Calculated properties

Q: What does BEEF-vdW on rev-vdW-DF2 geometries give for an ordered monolayer of the carboxylic acid C11H5F17O2 (R-COOH → RCOO* + ½ H2, R = 1H,1H,2H,2H-perfluorodecyl) on clean Cu(100) (coverage 3.16 molecules nm⁻², 1 per surface cell) (remark: this kind of calculation missed its lab check; such changes were mostly too negative)?
A: The Φ_coated − Φ_uncoated is 0.77 eV.